Computed values

rhombohedral AgCrTe$_{2}$ (#166), (11$\bar{2}$0) face, t$_{film}$ = 5.9 Å / GGA-PBEsol / calculated band gap: 0.00 eV